Calculations on the (10-10) surface of ZnTe (P63mc) (7.4 Å film) with r²SCAN yield a surface energy per unit area of 0.36 J/m². Experimentally, ZnTe (F-43m) has a surface energy of 0.56 J/m² ((110) face, fracture energy, fracture experiments).
Calculations on a neutral Hf vacancy in HfTiSe3Te (Pm) (24-atom cell, from the pure elements) with optB88-vdW (remark: doubtful: it includes the strain energy of another functional's geometry) yield a formation enthalpy of 5.32 eV.
Calculations on Ag4Al5 (P-1) with HSEsol yield a D(E) averaged from about 0.2 eV below to about 0.2 eV above EF of 0.256 states/eV per atom.
Calculations on a neutral vacancy on the beryllium sublattice in As1 Be2 P1 Sr1 (#107) (supercell size: 25 atoms) with mTASK (remark: doubtful: the moment doesn't fit the electron count, so bands are partly filled on this k-mesh) yield a computed maximum bandgap in the neighbourhood of the Fermi energy of 1.628 eV and a computed ε(lowest unoccupied) − ε(highest occupied) of 0.000 eV.